DFT results

r²SCAN+rVV10//rev-vdW-DF2 run on elementary step Si2H6* → 2 SiH3* on a NiSi2(111) slab with Si termination and 1.7 PF3/nm² precoverage, surface cell area 1.15 nm² (remark: the same calculation in rev-vdW-DF2 missed its lab check on clean surfaces' barriers; an adsorbed state may be short-lived; only an estimate, as no saddle converged) finished: ETS − E(separately adsorbed products) = 2.06 eV
RPBE//r²SCAN+rVV10 run on fluorinated bixbyite Y2O3(111), with 3.1 F per nm², reaction Y(NMe2)3* → Y vacancy + Y(NMe2)3(g) at a top Y atom (originally bonded to 3 O and 3 F), 1.94 nm² cell (remark: not checked against measurements; a state may be metastable) finished: energy to desorb the etch product = 2.19 eV
HSE06 ΔSCF on r²SCAN+rVV10 geometries run on bare 4H-SiC(11-20), C atom (bonded to 3 H and Si; one of 3 alike) of intact adsorbed SiMe3Cl, coverage 0.93 per nm² (remark: not checked against measurements; at best metastable, as a reacted form is lower) finished: C 1s photoelectron line shift in binding energy, with C coordinated to 3 H and one Si in TMCS vapor set to zero = 0.04 eV
ωB97X-D3(BJ) run on IrH3F3 + SiH4 → IrH4F2 + SiH3F ligand-exchange transition state in the gas phase, quartet path, step 1 of 2 finished: Ir–F distance (bond broken in the reaction) = 2.23 Å, MBO of the Ir–F bond that breaks in the reaction = 0.17, Si–H distance (bond broken in the reaction) = 1.55 Å, MBO of the Si–H bond that breaks in the reaction = 0.75, d(Ir–H) for the bond formed by the reaction = 3.51 Å, Ir-H Mayer bond order (bond formed by the reaction) = 0.00
PW6B95-D3(BJ)//ωB97X-D3(BJ) run on product complex for the gas-phase protonolysis reaction RuCl2(CO)3 + HI → RuClI(CO)3 + HCl, multiplicity: singlet (remark: not checked against measurements) finished: enthalpy relative to the separated reactants at 298 K = -96.9 kJ/mol
r2SCAN run on amorphous oxide with a metal composition of In:Ga:Zn = 3:1:2, O atom (bonded to 2 In, 1 Ga and 1 Zn; 3.71 Å from the defect) at an O vacancy with one H 2.3 Å away (charge -1; as H on metal; the missing O was bonded to 3 In and 1 Ga; the metals nearest to the vacant site are Ga at 1.8 Å, In at 2.1 Å, In at 2.3 Å, In at 2.7 Å and Zn at 3.0 Å) (remark: not checked against measurements; a learned potential made the glass; the structure isn't a minimum in HSE06; it may ionize in a larger cell; metals trap two of the electrons, and in HSE06 such forms are almost never as stable as charge +1; without the cell's charged background, about 0.2 eV higher per unit of positive charge; with the core hole its sign may differ) finished: O 1s binding energy shift without final-state effects, relative to the O average in the defect-free film = 0.28 eV, initial-state O 1s core-level binding energy shift relative to the same atom in the defect-free structure = -0.07 eV
PBEsol on r²SCAN+rVV10 geometries run on shorted capacitor of polar (Pca21) Hf0.5Zr0.5O2 (001) on Ti-ended TiN(111) and under RuAl(110), 8 cation planes thick, ordered alloy, rock-salt TiN and CsCl-type RuAl strained to fit the film, abrupt single-domain model, polarization counted from cubic fluorite (remark: not checked against measurements) finished: average electron barrier of the two contacts, poled up minus poled down = 0.43 eV, areal energy difference ΔE/A (polarised up minus polarised down) = -0.71 J m⁻²
r²SCAN on r²SCAN+rVV10 geometries run on a free-standing (100) film of 2 cation layers cut from antipolar orthorhombic (Pbca) HfO2, indexed on a 10.0 × 5.2 × 5.0 Å cell, bare (remark: not checked against measurements; it may have no barrier to the lower form; only metastable) finished: γ_surf (mean of both faces) = 1.9 J m⁻², energy difference E − Em (m: bulk monoclinic P21/c phase) = 1643.7 meV per cation, vacuum-level difference ΔE_vac between the two sides (absolute value) = 0.00 eV
r²SCAN ΔSCF on r²SCAN+rVV10 geometries run on clean (0001)-oriented α-Al2O3 surface, Cl atom (bonded to Al of the surface; one of 2 alike) of reacted WOCl4 (split into Cl2OW (on Al and O) and 2 × Cl (on Al)), surface coverage 0.73 nm⁻² (remark: not checked against measurements; other products may be lower) finished: EB(Cl 2p3/2) − EB(Cl 2p3/2, Cl bonded to W in WOCl4 gas) = -3.03 eV, initial-state component of the Cl 2p3/2 binding energy shift with respect to Cl bound to W in gaseous WOCl4 = -2.90 eV, Cl 2p3/2 core-level shift minus its initial-state part, relative to Cl bonded to W in gas-phase WOCl4 = -0.13 eV
LAK on r²SCAN geometries run on amorphous In-Ga-Zn oxide (In:Ga:Zn = 3:1:1), O atom (neighbours In at 2.20 Å (which has 6 O), In at 2.22 Å (6 O), In at 2.23 Å (5 O), In at 2.28 Å (5 O); 2.51 Å from the defect) at interstitial H (charge -1; as H on metal; nearest metals In at 1.9 Å, In at 1.9 Å, Ga at 3.2 Å, Ga at 3.3 Å and Ga at 3.3 Å) (remark: such values missed their lab check; a learned potential made the glass; usually not the lowest form at this charge) finished: ¹⁷O C_Q = 2.05 MHz, η (EFG) = 0.59
DD-r²SCAN + one-dimensional multiphonon theory with HSE06 coupling run on cubic gallium arsenide, nitrogen in an interstitial position, net magnetization 1 μB (q = 0), 0 μB (q = -1) (remark: such values missed their lab check badly, and real capture can be far faster) finished: electron capture cross-section σn at 300 K via direct multiphonon emission, defect charge q = 0 before capture = 2.5e-15 cm²
optB88-vdW//rev-vdW-DF2 run on the reaction SiH2I2* → SiHI2* + H* on Si-terminated CoSi2(111) precovered with 5.4 Co per nm², 1.12 nm² cell (remark: the same calculation in rev-vdW-DF2 missed its lab check on clean surfaces' barriers; an adsorbed state may be short-lived; it may split as it lands; no saddle was found on the path) finished: Ea along the proposed path (from the adsorbed reactant) = 0.07 eV
HSE06 + transition-state theory with r²SCAN prefactors run on oxygen vacancy in amorphous In–Ga–Zn–O (In:Ga:Zn = 1:2:1), structure 3, 171 atoms per cell (remark: a learned potential made the glass; not checked against measurements; corrected for the glass's own relaxation) finished: log10 D_eff [cm²/s] (T = 100 °C, EF = CBM, trapping at q = 0) = -22.3
PBEsol run on TiSi2 (Fddd), randomly placed F atoms on Si sites, 2.9 per 100 lattice sites, or 4% of the Si sites finished: minimum interatomic distance r_min for F-F pairs = 2.27 Å, shortest F–Ti distance = 2.07 Å, shortest F–Si distance = 2.56 Å, minimum interatomic distance r_min for Ti-Ti pairs = 2.93 Å, shortest Ti–Si distance = 2.46 Å, minimum interatomic distance r_min for Si-Si pairs = 2.38 Å
HISS run on substitutional Cl on the O site in amorphous In-Ga-O (In:Ga = 1:1), oxygen site, original nearest neighbors: Ga 1.83 Å, In 2.09 Å, In 2.10 Å (remark: a learned potential made the glass; not checked against measurements; one site in one model; includes a lasting rearrangement of the glass) finished: energy of reaction of ½Cl2 with the oxygen vacancy of charge 0 to give a filled site of charge +1 (Fermi level at the bottom of the conduction band, negative if energetically favourable) = -2.57 eV, energy of reaction of ½Cl2 with the oxygen vacancy of charge +2 to give a filled site of charge +1 (Fermi level at the bottom of the conduction band, negative if energetically favourable) = -2.62 eV
PBEsol run on monoclinic intermetallic Al8Mo3 (C2/m), aluminum monovacancy neighboring carbon in an interstitial position, Al vacancy on Wyckoff 4i, NN Al at 2.68 Å, β = 101° (remark: not checked against measurements; it's magnetic in only some functionals) finished: defect formation energy relative to the lowest-energy C site at the Al-rich limit where a native defect becomes spontaneous = 1.86 eV, defect formation energy relative to the lowest-energy C site at the Mo-rich limit where a native defect becomes spontaneous = 0.95 eV, E_f − E_f,min for C sites at mid-range chemical potentials = 1.40 eV
r²SCAN+rVV10 run on (01-12) InF3 surface, ligand transfer F* + AlCl(CH3)2 → Cl* + AlF(CH3)2, which hands Cl to a top In atom (originally bonded to 6 F; already with 2 Cl in place of as many F), 1.17 nm² surface cell finished: zero-point correction to the adsorption energy before reaction = 0.08 eV
r²SCAN on r²SCAN+rVV10 geometries run on a free-standing (001) film of 6 cation layers cut from polar orthorhombic (Pca21) Hf0.5Zr0.5O2, polar axis c, Hf and Zr in alternate planes, 1×2 cell, with 2 × (OH⁻ added on the positive face and H⁺ added on the negative face), doped with 1 Be for Hf and 1 O vacancy per 53 Å² cell, dopants in the outermost cation layer at the polarization's negative face (remark: the same calculation in r2SCAN+rVV10 missed its lab check; includes a lasting rearrangement of the host; the doped film is only metastable with the dopants in the middle; includes a rearrangement of a face with the dopants in the middle) finished: E(Be at site) − E(Be at mid-film), negative if favorable = -1.833 eV per Be
optB88-vdW//rev-vdW-DF2 run on Al(N(CH3)2)2Br on D023-ZrAl3(110), Al-terminated (remark: the same calculation in rev-vdW-DF2 missed its lab check) finished: chemisorption or physisorption energy (negative if bound) = -3.06 eV, ΔEf (vs. Al(s), HBr(g), CH4(g), NH3(g), H2(g)) = -1.18 eV
RPBE on rescaled r²SCAN geometries run on cubic ZrN (zirconium nitride) (Fm-3m), He at a vacancy trap on the N sublattice, He coordinated by 3 Zr and 3 N, vacancy formation energy included, He referenced to He gas and removed N to elemental N (remark: not checked against measurements) finished: dissolution energy neglecting zero-point vibrations = 5.94 eV, energy of solution corrected for zero-point vibrations using r2SCAN frequencies = 6.05 eV
r2SCAN run on amorphous Ga-Zn-O with Ga:Zn = 2:1, Ga atom (bonded to 4 O; 2.60 Å from the defect) at an O vacancy holding one H (charge -1; as H on metal; the missing O was bonded to 3 Ga; nearest metals Ga at 1.5 Å, Ga at 1.7 Å, Ga at 2.1 Å, Zn at 3.6 Å and Ga at 3.6 Å) (remark: such values missed their lab check; a learned potential made the glass; metals trap two of the electrons) finished: C_Q (e²qQ/h) of ⁷¹Ga = 14.3 MHz, η (EFG) = 0.88
HSE06 on r²SCAN geometries run on amorphous In-Zn oxide (In:Zn = 5:1), 12 Zn atoms, defect-free, quenched sample 5 (remark: such values missed their lab check; a learned potential made the glass) finished: average absolute nuclear quadrupole coupling constant C_Q of ⁶⁷Zn across all sites = 19.9 MHz, average magnitude of C_Q(⁶⁷Zn) for the 9 Zn atoms bonded to 4 O = 21.4 MHz, average magnitude of C_Q(⁶⁷Zn) for the 3 Zn atoms bonded to 5 O = 15.4 MHz
HSE06 run on stibnite (antimony trisulfide), iodine-on-sulfur substitution, Wyckoff position 4c, 3-fold coordinated by Sb, mean distance 2.63 Å, elemental reservoirs (remark: not checked against measurements) finished: formation energy (EF = Eg/2) = 0.33 eV, preferred defect charge q with the electron chemical potential at mid-gap = 1 e, formation energy in the +1 charge state with the Fermi level at the valence band maximum = -0.59 eV, formation energy in the -1 charge state with the Fermi level at the valence band maximum = 2.21 eV
HSE06 on r²SCAN geometries run on amorphous Ga-Zn-O with Ga:Zn = 5:1, 12 Zn atoms, defect-free, melt-quenched sample 8 (remark: such values missed their lab check; a learned potential made the glass) finished: average absolute nuclear quadrupole coupling constant C_Q of ⁶⁷Zn across all sites = 18.3 MHz, average magnitude of C_Q(⁶⁷Zn) for the 9 Zn atoms bonded to 4 O = 19.8 MHz, average magnitude of C_Q(⁶⁷Zn) for the 3 Zn atoms bonded to 5 O = 14.0 MHz